Calculations on CdCa2Sr (space group No. 99) with DFT-LDA yield an average volume per atom of 34.3 A^3/atom.
With DFT (PBEsol), we obtain for RhCuLaGe2 (space group No. 119) a lowest zone-center optical phonon frequency (negative if imaginary) of 53.05 cm-1.
Calculations on TaMn4Ru (space group F-43m) (+2% biaxial strain in the (111) plane, other dimensions held) with DFT (PBEsol) yield a calculated band-gap energy of 0.00 eV.
Calculations on Si3GeN4O2 (space group No. 1) with r²SCAN+D3(BJ)-ATM yield a low-frequency dielectric constant of 6.7.
Calculations on Ca4Zn2Ni3Ru (space group Cm) with PET-OMat-S (machine-learned potential) yield a bulk modulus B_0 of 63 GPa.
Calculations on HgCdTe2 (space group No. 160) with MACE-MPA-0 (machine-learned potential) (remark: without LO-TO splitting) yield a highest Γ-point phonon frequency of 145 cm-1.
Calculations on Cr2LaSi2C (space group No. 123) (uniaxially strained by +0.5% along [001]) with hybrid DFT (HSE06) yield a calculated band-gap energy of 0.00 eV.
Calculations on RuLiAs2O6 (space group No. 146) with DFT (PBEsol) (remark: not the ground state) yield a stiffness matrix element C44 of 4.49 GPa, a maximum local spin moment of 1.530 Bohr magnetons and a Poisson's ratio from the Hill-averaged bulk and shear moduli of 0.336.
Calculations on SnCa3Se4 (space group No. 123) (P = 2 GPa) with DFT (PBEsol) yield an average volume per atom of 24.8 A^3/atom.
Calculations on ZnAgCsSe2 (space group No. 119) with DFT (r2SCAN) yield a largest normal-mode wavenumber at the simulation cell's Brillouin-zone center of 176.8 cm-1.
Calculations on Zr2ScN3 (space group No. 164) with HISS+SOC yield a calculated band-gap energy of 0.00 eV.
With optB88-vdW, we obtain for distrontium copper trioxide (space group No. 71) (+2.4% equibiaxial strain in (001)) a lowest zone-center optical phonon frequency (negative if imaginary) of 117.7 cm-1.
Calculations on Zn2Ga2O5 (space group R3m) with DFT (r2SCAN) yield a lowest zone-center optical phonon frequency (negative if imaginary) of 64.28 cm-1.
With DFT (r2SCAN), we obtain for Al4ZnSb4S (space group No. 160) (+2.25% [0001]/[1-100] shear strain) (remark: without LO-TO splitting) a highest Γ-point phonon frequency of 438 cm-1.
With DFT (PBEsol), we obtain for AlTi2N MAX phase an E_form of -1.29 eV/atom.
Calculations on Zr2BiKO6 (space group No. 99) with DFT (r2SCAN) yield a D_calc of 5.980 g/cm³, an average nearest-neighbor distance of 2.146 angstrom, a lattice parameter a of 5.899 angstrom, a lattice constant c of 4.201 angstrom and a mean bond length between the Zr site and its 5 nearest neighbours of 2.079 angstrom.
Calculations on Sr2CaGaN3 (space group P4/mmm) with hybrid DFT (HSE06) yield a calculated band-gap energy of 0.39 eV.
Calculations on wurtzite beryllium telluride (+1.5% equibiaxial strain in (11-20)) with GFN1-xTB (tight binding) yield a ΔE vs. the undeformed cell of 5.898 meV per atom and an average in-plane stress (tensile positive) of 2.887 GPa.
With hybrid DFT (HSE06), we obtain for lithium aluminum disulfide (space group No. 166) a calculated direct gap E_g,dir of 3.447 eV.
With hybrid DFT (HSE06), we obtain for Ga2In2BN5 (space group Imm2) an E_form of -0.09 eV/atom.
With MGGAC, we obtain for MgVO2 (space group C2/m) an average electron effective mass of 1.22 m_0.
Calculations on In2Cu2NiPdZr2 (space group No. 115) with hybrid DFT (HSE06) yield a calculated band-gap energy of 0.00 eV.
With DFT (PBEsol), we obtain for Al6Mn3VNb2 (space group No. 44) (remark: doubtful: the gap is so narrow that the bands may be inverted) an average electron effective mass of 0.57 m_0.
With M06-SX, we obtain for rock-salt TaC (space group Fm-3m) a calculated band-gap energy of 0.00 eV.